ωB97M-V/SMD//B3LYP-D4 predicts that the third transition state in the aqueous oxidation of the Si-Sb bond of SiH2(OH)-SbH2 (a cluster model of antimony-doped silicon) by H2O2 with NH3 (3 further explicit waters, etchant at 1 mol/L, its parts already together, multistep oxidation; at this point: Sb-O forms, O-O breaks and H transfer) has a Wiberg bond index of the Si–Sb bond to the leaving group of 0.23, an IAO charge on the central Si atom of 1.29 e and a partial charge on the leaving antimony from intrinsic atomic orbital analysis of -0.50 e.

ωB97M-V/SMD//B3LYP-D4 predicts that the first transition state in the aqueous cleavage of the Si-Sb bond of SiH2(OH)-SbH2 (a cluster model of antimony-doped silicon) by OH⁻ with N(CH3)4⁺ (3 further explicit waters, etchant at 1 mol/L, its parts already together, direct path with no adduct; at this point: Si-O forms, Si-Sb breaks and 2 H transfers) has a Wiberg bond index of the Si–Sb bond to the leaving group of 0.81, an IAO charge on the central Si atom of 0.98 e, a partial charge on the leaving antimony from intrinsic atomic orbital analysis of -0.05 e and a forming-bond Si–O Wiberg index of 0.28.